Formula & Symmetry & System & Method & Remark & Result \\
\hline
distrontium cuprate & Immm, #71 & -1% uniaxial strain along [001] & PBEsol & - & DOS near EF (about ±0.2 eV) 0.113 states/eV per atom; strain energy 0.853 meV per atom; uniaxial stress (tension positive) -1.955 GPa \\
K2NbF4 & I4/mmm & - & LDA & - & DOS near EF (about ±0.2 eV) 0.658 states/eV per atom \\
CoLuZn & Imma, #74 & - & PBEsol+SOC & - & DOS near EF (about ±0.2 eV) 0.651 states/eV per atom \\
AlMo2Rh & Pmmm, #47 & - & PBEsol & - & DOS near EF (about ±0.2 eV) 0.573 states/eV per atom; mean Fermi velocity ⟨vF⟩ 4.287 10⁵ m/s; G_VRH 65.51 GPa; E_Hill 180.1 GPa; direction-averaged ωp 5.138 eV; ρ0λ averaged over transport directions 10.21 10⁻¹⁶ Ω m² \\
LaCu2Ga3 & P6/mmm & - & PBEsol & - & DOS near EF (about ±0.2 eV) 0.301 states/eV per atom; G_VRH 55.05 GPa; E_Hill 139.5 GPa; elastic modulus C11 155.9 GPa; elastic modulus C12 66.16 GPa; elastic modulus C13 66.37 GPa \\
ordered W0.75Mo0.25 & Fm-3m, #225 & - & HISS & doubtful & DOS near EF (about ±0.2 eV) 0.303 states/eV per atom \\
In2Te & R-3m, #166 & - & BLYP & - & DOS near EF (about ±0.2 eV) 0.087 states/eV per atom \\
zeta′-Au5Sn & - & - & HISS & - & DOS near EF (about ±0.2 eV) 0.201 states/eV per atom \\
InPd4Sr & F-43m, #216 & - & r²SCAN & - & DOS near EF (about ±0.2 eV) 0.412 states/eV per atom; direction-averaged ωp 3.908 eV; ρ0λ averaged over transport directions 16.73 10⁻¹⁶ Ω m² \\
Au3PbSr2 & R-3m, #166 & - & HSE06 & - & DOS near EF (about ±0.2 eV) 0.371 states/eV per atom \\
As3Sc4Se & Cmmm, #65 & - & MS0 & - & DOS near EF (about ±0.2 eV) 0.227 states/eV per atom \\
Mo2P4TaW & Pmm2, #25 & - & r2SCAN+D3(BJ)-ATM & - & DOS near EF (about ±0.2 eV) 0.417 states/eV per atom \\
AuHfNi4 & F-43m, #216 & - & r²SCAN & - & DOS near EF (about ±0.2 eV) 0.597 states/eV per atom \\
Co3RhRu2Ta2 & C2/m, #12 & - & r²SCAN & - & DOS near EF (about ±0.2 eV) 0.865 states/eV per atom \\
D03 LaMg3 & - & - & PBEsol & doubtful: the k-mesh, or the interpolation on it, may be too coarse & DOS near EF (about ±0.2 eV) 0.485 states/eV per atom; mean Fermi velocity ⟨vF⟩ 5.821 10⁵ m/s \\
PdSnTe4 & C2/m, #12 & on the lattice of PdSnSe4 & HSE06+D3(BJ) & - & DOS near EF (about ±0.2 eV) 0.390 states/eV per atom \\
CuMoRu & I4mm, #107 & on the lattice of TaRuCu & r2SCAN+SOC & - & DOS near EF (about ±0.2 eV) 1.155 states/eV per atom; mean Fermi velocity ⟨vF⟩ 2.140 10⁵ m/s \\
Ti2Hf2CN3 & Imm2 & on the lattice of Ti2Nb2CN3 & PBEsol & - & DOS near EF (about ±0.2 eV) 0.311 states/eV per atom \\
Mg6NSi2 & Fm-3m, #225 & - & PBEsol & - & DOS near EF (about ±0.2 eV) 0.426 states/eV per atom; G_VRH 43.37 GPa; E_Hill 107.0 GPa; elastic modulus C11 110.5 GPa; elastic modulus C12 45.33 GPa; elastic modulus C44 52.54 GPa \\
BaGeNi & P4/nmm, #129 & on the lattice of CaNiGe & rSCAN & - & DOS near EF (about ±0.2 eV) 0.822 states/eV per atom \\
NiRh4 & I4/m, #87 & - & PBEsol & - & DOS near EF (about ±0.2 eV) 1.494 states/eV per atom \\
In5Zn & C2/m, #12 & - & BEEF-vdW & - & DOS near EF (about ±0.2 eV) 0.391 states/eV per atom \\
α-tin & Fd-3m, #227 & - & LDA & - & DOS near EF (about ±0.2 eV) 0.062 states/eV per atom \\
As2O2Se & I4/mmm, #139 & - & PBEsol & - & DOS near EF (about ±0.2 eV) 0.061 states/eV per atom \\